DFT results

At the scalar-relativistic r2SCAN level, an isolated pair of neutral Ni and Lu atoms (lowest electronic state found, the interaction energy over the bare nuclei's repulsion) (remark: not checked against measurements) shows a screening function at an interatomic distance of 0.7 Å of 0.0168, a screening function at an interatomic distance of 0.8 Å of 0.0106, a screening function at an interatomic distance of 0.9 Å of 0.00679, a screening function at an interatomic distance of 1 Å of 0.00442, a screening function at an interatomic distance of 1.1 Å of 0.00288 and a screening function at an interatomic distance of 1.2 Å of 0.00184.

According to scalar-relativistic r2SCAN, an isolated neutral I–Bi atom pair (lowest state found, V(r)/(Z_1Z_2e²/4πε_0r)) (remark: not checked against measurements) has a screening function at an interatomic distance of 0.4 Å of 0.0589, a screening function at an interatomic distance of 0.45 Å of 0.0467, a screening function at an interatomic distance of 0.5 Å of 0.0378, a screening function at an interatomic distance of 0.6 Å of 0.0256, a screening function at an interatomic distance of 0.7 Å of 0.0175 and a screening function at an interatomic distance of 0.8 Å of 0.0123.

According to scalar-relativistic r2SCAN, an isolated neutral Ne–Rh atom pair (lowest state found, V(r)/(Z_1Z_2e²/4πε_0r)) (remark: not checked against measurements) has a screening function at an interatomic distance of 0.5 Å of 0.0688, a screening function at an interatomic distance of 0.6 Å of 0.0451, a screening function at an interatomic distance of 0.7 Å of 0.0306, a screening function at an interatomic distance of 0.8 Å of 0.0214, a screening function at an interatomic distance of 0.9 Å of 0.0153 and a screening function at an interatomic distance of 1 Å of 0.0109.

According to scalar-relativistic r2SCAN, an isolated neutral He–Rh atom pair (lowest state found, V(r)/(Z_1Z_2e²/4πε_0r)) (remark: not checked against measurements) has a screening function at an interatomic distance of 0.07 Å of 0.571, a screening function at an interatomic distance of 0.1 Å of 0.474, a screening function at an interatomic distance of 0.125 Å of 0.409, a screening function at an interatomic distance of 0.15 Å of 0.355, a screening function at an interatomic distance of 0.2 Å of 0.278 and a screening function at an interatomic distance of 0.25 Å of 0.226.